Computed values

Ti$_2$Sn (space group P6$_3$/mmc, #194)
functional: AM05
remark: doubtful: it includes the strain energy of another functional's geometry
ΔH$_f$: -0.40 eV atom⁻¹

ZrTiGe$_2$O$_8$ (space group P2/c, #13), 2/2 superlattice
functional: GGA-PBEsol
ΔH$_f$: -2.48 eV atom⁻¹

WIr$_2$ (space group C2/m, #12)
functional: r²SCAN+D3(BJ)
ΔH$_f$: -0.22 eV atom⁻¹

Cr$_2$As (space group Fm-3m, #225)
functional: PET-OMat-S (machine-learned potential)
remark: not the ground state
ΔH$_f$: 0.24 eV atom⁻¹